crystal & system & method & remark & standard Gibbs free energy change at 25 °C [kJ mol⁻¹] \\
\hline
aqueous conversion of [Ce(H3SiO4)(H2O)7]²⁺ (dodecahedral, doublet, ligand bound by 1 O, protonated at O ×3) to [Ce(H3SiO4)(H2O)8]²⁺ (capped square antiprismatic, doublet, ligand bound by 1 O, protonated at O ×3) & balanced by liquid water; ligand, in any protonation state: silicate & ωB97M-V/SMD//B3LYP-D4 with no outer waters & not checked against measurements & 13.8 \\